| compound | system | method | remark | shortest bond from adsorbate I to surface Nb [Å] |
|---|---|---|---|---|
| I adatom on Nb-precovered, Si-terminated NbSi2(10-12) (16.9 Nb/nm²) | slab cell with a surface area of 1.53 nm² | rev-vdW-DF2 | the surface itself rearranges; the layer rearranges into a lower form than its reference; the layer is metastable | 2.93 |